| Compound | Symmetry | System | Functional | Remark | Result |
|---|---|---|---|---|---|
| initially adsorbate-free anatase TiO2(101) with 2.6 × 10¹⁴ O atoms/cm² replaced, 2 F for each O | - | removal of one surface atom as TiF4(g), 1.16 nm² cell | HSE06//r2SCAN+rVV10 | not checked against measurements; an upper bound | energy of removal at the most favourable site found, using surface ligands where any are needed 2.78 eV |
| unsupported (001) nanosheet comprising 6 cationic layers of antipolar Pbca-Hf0.5Zr0.5O2 | - | indexed on a 10.0 × 5.2 × 5.1 Å cell, Hf and Zr in alternate planes, at -3% biaxial strain, bare | PBEsol on r2SCAN+rVV10 geometries | not checked against measurements | surface energy σ (mean of both faces, relative to the equally strained crystal) 1.76 J m⁻²; energy above the unstrained bulk P21/c phase 579.4 meV per cation; parent-crystal energy at the film's strain, referenced to the bulk monoclinic P21/c phase at zero strain 126.8 meV per cation; magnitude of the vacuum-level offset between the two faces 0.00 eV |
| interstitial O in the HfO2/Si(001) interface region | - | 3.5 Å into the Si from interface 1, the upper (001) face of Si against HfO2, bonded to 2 Si at charge 0 | DFT (r2SCAN) | one site in one model; shallow levels aren't counted | equilibrium charge state for any Fermi level position in the Si gap 0.00 e |
| amorphous oxide with a metal composition of In:Ga:Zn = 1:2:1 | - | Ga atom (neighbours O at 1.80, 1.85 and 1.86 Å; H at 1.58 Å; nearest metal Zn at 2.98 Å; 1.58 Å from the defect) at an O vacancy holding one H (charge -1; as H on metal; the missing O was bonded to 3 Ga; nearest metals Ga at 1.4 Å, Zn at 2.0 Å, Ga at 2.3 Å, Zn at 3.0 Å and Ga at 3.2 Å) | LAK ΔSCF on r2SCAN geometries | not checked against measurements; a learned potential made the glass; metals trap two of the electrons, and in HSE06 such forms are almost never as stable as charge +1; without the cell's charged background, about 0.2 eV higher per unit of positive charge | XPS chemical shift ΔE_b of the Ga 2p level relative to its mean in the defect-free film -0.22 eV |
| an interstitial O2 molecule in amorphous In-Ga-Zn oxide (In:Ga:Zn = 2:3:1) | - | at a site beside a void where it rests at charge 0 as a triplet O2 molecule, with O bonded to no metal, and O bonded to no metal | DD-PBE0 | a learned potential made the glass; not checked against measurements, and a related check on crystals missed; one site in one model | effective correlation energy U -0.92 eV |
| bare tungsten(110) | - | reaction Hf(NMe2)4 → C8H23HfN4* + H* (by C-H scission; Hf(NMe2)4 = tetrakis(dimethylamido)hafnium) at a full inhibitor layer of isopropanol (bound by iPrOH → C3H7O* + ½ H2; 4.0 per nm²), 1.48 nm² cell | r2SCAN+rVV10 | not checked against measurements | energy of the transition state with respect to the separated reactants 0.68 eV; surface reaction barrier starting from the adsorbed state 1.42 eV; inhibitor-induced shift in transition-state energy (inhibited minus uninhibited surface, each at its best site) 4.30 eV |
| gaseous ZnEt(SMe) | - | name: ethyl(methanethiolato)zinc | binary-encounter-Bethe (BEB) theory on Hartree-Fock orbitals with an ωB97M-V threshold | not checked against measurements | electron-impact total ionization cross section (TICS) at 70 eV 15.2 Å²; electron-impact total ionization cross section (TICS) at 100 eV 14.7 Å²; electron-impact total ionization cross section (TICS) at 200 eV 11.7 Å²; electron-impact total ionization cross section (TICS) at 500 eV 7.03 Å²; electron-impact total ionization cross section (TICS) at 1000 eV 4.35 Å² |
| oxidative attack of aqueous HO2⁻ on the Ge–Si bond of the Ge(SiH3)(OH)2–SiH3 cluster model of SiGe | - | 6 further explicit waters, etchant at 1 mol/L, multistep oxidation | ωB97M-V/SMD//B3LYP-D4 | this method missed its lab check; the change with temperature is unreliable; ωB97M-V's barriers for Ge and SiGe are far above those from measured etch rates | overall free-energy barrier ΔG‡ (80 °C, largest climb from the reactants or any earlier minimum) 31.4 kJ/mol; log10(k_Eyring/s⁻¹) per bond at 80 °C with 1 mol/L etchant 8.2 |
| atomic F/NiAl(110), clean surface | - | coverage 1.08 per nm² | RPBE | the same calculation in r2SCAN+rVV10 missed its lab check | ΔE_ads (negative means binding) -4.48 eV; adsorption energy E_ads, with ½ E(F2) as the adsorbate reference -3.49 eV |
| SiGe (F-43m) with Al on 1.56% of the Si sites (3.7×10²⁰ cm⁻³) | - | ordered alloy, periodic array of neutral dopants, at the undoped r2SCAN lattice, no spin-orbit coupling | LAK on r2SCAN geometries | not checked against measurements | L-valley energy relative to the conduction band minimum in the undoped host 0.451 eV; change in L-valley energy upon doping, measured from the conduction band edge -0.001 eV |
| GaAl7N8 | Cm | Zr on Al's site, an ordered alloy, on the 4b site with 4 N neighbours at a mean 1.89 Å | DD-RSH-CAM | - | shortest Zr–N separation, defect charge +1 2.02 Å; off-centre displacement of the Zr atom at charge +1 0.07 Å; shortest Zr–N separation, defect charge 0 2.03 Å; off-centre displacement of the Zr atom at charge 0 0.24 Å; shortest Zr–N separation, defect charge -1 2.14 Å; off-centre displacement of the Zr atom at charge -1 0.37 Å |
| amorphous InGaZnO4 (cooled at 3 K/ps) | - | O atom (neighbours Ga at 1.90 Å (which has 4 O), Ga at 1.90 Å (4 O), Ga at 1.98 Å (4 O)), defect-free, quenched sample 3, 1 eV broadening, energy scale calibrated to ZnO's measured peak | LAK with a full core hole on r2SCAN geometries | not checked against measurements; a learned potential made the glass | peak absorption cross section at the oxygen K edge (1st peak out of 2) 1.09 Mb; maximum cross-section σ_max of O K-edge absorption peak 2 of 2 0.97 Mb |
| CH adlayer on the Mo/Si-terminated (110) surface of tetragonal MoSi2 | - | 1.25 nm² cell | r2SCAN+rVV10//rev-vdW-DF2 | not checked against measurements; the surface itself rearranges | mean energy of formation per adsorbate from CH4(g) and H2(g) at 8.8 per nm² 1.59 eV |
| the transition state of the gas-phase reaction HfCpCl3 + cyclo[NHSiH2NHSiH2] → Hf(cyclo[NSiH2NHSiH2])Cl3 + CpH | - | singlet path; second reactant: a molecular model of a silazane ring of two Si; surface modeled: silicon nitride | ωB97X-D3(BJ) | - | imaginary frequency magnitude 1254 1/cm; sum of Hirshfeld atomic charges Σq over the fragment from reactant 1 -0.02 e |
| cubic ZnTe | - | migration of the H interstitial, path: the lowest for long-range travel, charge -1 | hybrid DFT (HSE06) | a rival form or path lies close; not checked against measurements | migration volume ΔV_m = ∂E_m/∂P -2.7 Å^3; strain derivative of the migration barrier for biaxial strain in the (001) plane (tensile positive), minimum over orientations -92 meV/%; biaxial strain sensitivity of the activation energy for migration, (001) plane, tension positive, signed maximum over orientations 57 meV/%; (∂E_m/∂ε)_min over orientations, uniaxial stress along [110], tension positive -118 meV/%; largest (most positive) strain coefficient of the migration energy among orientations, under uniaxial tension along [110] 28 meV/% |
| organosilicate glass (SiCOH) with 25% of its bridges as Si-CH2-Si (Si32C16O48H32 model) | - | reaction Si-O + HF → Si-F + H-O of one molecule with one Si-O bond, at one 1.63 Å bond picked for a low transition state, with the attacked Si bonded to 3 O and 1 C, and the leaving O to 2 Si at an angle of 138° to the bond | rev-vdW-DF2 on r2SCAN+rVV10 geometries | barely checked against measurements; the glass is a bond-switching model; probably about 0.2 eV too low, to judge by coupled cluster on molecules; the highest of 2 saddles | transition-state energy relative to the gas-phase molecule and pristine glass 0.41 eV; energy barrier relative to the most stable pre-reaction complex at the bond 0.88 eV |
| gas-phase reaction In(OtBu)3 + HF → InF(OtBu)2 + tBuOH | - | - | ωB97M(2)//PBE0-D3(BJ) | not checked against measurements | reaction enthalpy at 298 K -18.6 kJ/mol |
| P at the Σ5 (310)[001] symmetric tilt grain boundary in bcc Mo | - | interstitial, 6.37 solute atoms per nm² | r2SCAN + Landauer transport | this method missed its lab check on pure metals' clean boundaries; the solute changed the boundary's structure; may not be converged | solute-induced increase in specific grain boundary resistance 0.555 fΩ m²; resistance-area product 1.22 fΩ m²; mean electron reflectivity 60.0 %; G/A (Landauer) 0.4909 ×10¹⁵ S/m² |
| amorphous SiOCN with 11 at.% H (Si40O40N18C10H14 model) | - | reaction Si-C + H2 → Si-H + H-C of one molecule with one Si-C bond, at one 1.98 Å bond picked for a low product, with the attacked Si bonded to 3 O and 1 C, and the leaving C to 2 H and 2 Si at angles of 101°, 102° and 140° to the bond, in the product | r2SCAN+rVV10 | the glass is a bond-switching model | net atomic charge on the attacked Si (Bader) 3.11 e; QTAIM charge of the leaving C atom -0.73 e; Bader charge on the attacking H atom of the molecule -0.65 e; QTAIM charge of the transferred H atom 0.04 e |
| Cl at the coincidence interface of Cu(111) with N-terminated TiN(111) | - | one solute atom per 0.66 nm², matched at 4:3 surface cells, rotated by 30°, TiN strained by -2.4% and -2.4% | DFT (PBEsol) | not checked against measurements; an idealized interface, with no sites tried inside the TiN | minimum segregation energy over all sites, relative to a substitutional site in bulk Cu (negative if bound) -0.30 eV |
| the Σ3 (44-5)/(-2-27)[1-10] asymmetric tilt grain boundary in fcc Al | - | - | DFT (PBEsol) | not checked against measurements | work of separation (W_sep) 1.76 J m⁻² |
| TiSi2 | Cmcm | randomly placed Si atoms on Ti sites, 12.1 per 100 lattice sites, or 36% of the Ti sites | r2SCAN on PBEsol geometries | the lattice partly rebuilt itself on relaxing; not fully relaxed | N(E_F) 0.32 states/(eV atom) |
| GeH4 adsorbed on α-quartz SiO2(0001) with 9.7 geminal silanols per nm² | - | coverage 0.70 per nm², intact | r2SCAN+rVV10 | - | deformation energy of the substrate 0.00 eV; adsorbate deformation energy 0.00 eV; adsorbate-surface interaction energy relative to the deformed fragments -0.21 eV; ΔE_c,nl on adsorption (nonlocal dispersion term) -0.13 eV; adsorption ΔZPE 0.03 eV; harmonic wavenumber of the highest-frequency adsorbate mode 2179 1/cm |
| O-vacancy defect in a-In-Ga-Zn-O of metal composition In:Ga:Zn = 3:2:1 (atomic) | - | 174-atom sample no. 1 | HISS + transition-state theory with r2SCAN prefactors | a learned potential made the glass; not checked against measurements; the highest saddle's energy is only estimated | log10(D [cm²/s]) (q = +2, T = 100 °C) -24.9; log10(D [cm²/s]) (q = +2, T = 200 °C) -19.7; log10(D [cm²/s]) (q = +2, T = 300 °C) -16.2; log10(D [cm²/s]) (q = +2, T = 400 °C) -13.8 |
| Si(111):Cl, one Cl on each top Si atom, after substituting F for 5.2 Cl per nm² | - | 1.15 nm² cell | RPBE//r2SCAN+rVV10 | r2SCAN+rVV10 missed its lab check on level shifts | vacuum potential energy step change from the unmodified surface, relative to the deep-slab potential 0.46 eV |
| Ta(CH3)3Cl2 adspecies on the Si termination of TaSi2(10-12) | - | - | r2SCAN+rVV10//rev-vdW-DF2 | the same calculation in rev-vdW-DF2 missed its lab check | binding energy to the surface (negative if bound) -1.26 eV; formation energy relative to Ta(s), CH4(g), HCl(g) and H2(g) -0.48 eV |
| the reaction CH4* → CH3* + H* on Ru(0001) precovered with 6.9 CH3 per nm² | - | 1.02 nm² cell | RPBE//rev-vdW-DF2 | not checked against measurements | energy of reaction with all species adsorbed separately 0.72 eV |
| SiC | P6_3mc, no. 186 | nickel interstitial at the 90-degree C-core basal-plane Shockley partial, 4H polytype, Burgers vector 1/3⟨1-100⟩, line along ⟨11-20⟩, glide plane (0001), core structure: glide set, with the double-period reconstruction, one defect per 12.3 Å of line | DFT (r2SCAN) | this method missed its lab check in Si | dislocation binding energy for a Fermi level 0.48 eV above the valence band maximum, positive if attractive 2.86 eV; dislocation binding energy for a Fermi level 2.4 eV above the valence band maximum, positive if attractive 3.30 eV |
| Co(CO)3(NO) on an otherwise clean Rh(111) surface | - | coverage 1.01 per nm², intact | rev-vdW-DF2 | at best metastable, as a reacted form is lower in r2SCAN+rVV10 | shortest C(adsorbate)-Rh(surface) bond length 1.91 Å |
| LiNbO3-type TaLiO3 | - | As on the O site (AsO) | hybrid DFT (HSE06) | - | shortest As–O separation, defect charge +3 1.79 Å; off-centre displacement of the As atom at charge +3 1.29 Å; shortest As–O separation, defect charge +1 1.95 Å; off-centre displacement of the As atom at charge +1 0.78 Å; shortest As–Li separation, defect charge -1 2.28 Å; off-centre displacement of the As atom at charge -1 0.63 Å |
| rutile TiO2 | - | (001) film strained 50% of the way to the lattice of RuO2, space group P42/mnm, the ideal rutile cell's axes a ≤ b, single domain at 0 K and fixed strain | DFT (LDA) | the same calculation in r2SCAN+rVV10 missed its lab check; undoped rutile TiO2 comes out much too soft | large-signal out-of-plane permittivity over ±1 MV/cm 218; P(1 MV/cm) − P(0) along the film normal 19.24 μC/cm2; dielectric energy storage density under a field of 1 MV/cm perpendicular to the film 9.05 J/cm³ |
| reaction [Mn(H2O)6]²⁺ + C2H2N3⁻ ⇌ [Mn(C2H2N3)(H2O)5]⁺ + H2O in aqueous solution | - | ligand, in any protonation state: 1,2,4-triazole | LC-ωPBE-D3(BJ)/SMD//B3LYP-D4 with no outer waters | the same calculation in ωB97M-V/SMD missed its lab check; the method's mean absolute error on like measurements is 8.8 log units | log stability constant (log₁₀ K) at 25 °C 9.0 |